We ran r²SCAN molecular dynamics on the recoil ejection of OH from the surface of rearranged form of hydroxylated hexagonal La2O3(0001), with OH (individual trajectory after a 6.239 eV surface-normal kick toward the vacuum on OH as a whole, linked to the slab by 2 O–La bonds, its O located 0.76 Å below the uppermost atom, 1.20 nm² cell at 0 K) and found that its height gain of the OH after 54.62 fs is 3.51 Å and its height gain of the OH after 65.12 fs is 4.01 Å.